DFT results

amorphous InGaZnO4, O atom (bonded to 1 In, 1 Ga and 2 Zn; 2.85 Å from the defect) at interstitial H (charge +1; as a hydroxyl; nearest metals Zn at 2.2 Å, In at 2.6 Å, Ga at 2.7 Å, In at 2.8 Å and Ga at 2.9 Å) | LAK on r2SCAN geometries (remark: such values missed their lab check; a learned potential made the glass) | ¹⁷O quadrupole coupling C_Q (eQV_zz/h): 1.12 MHz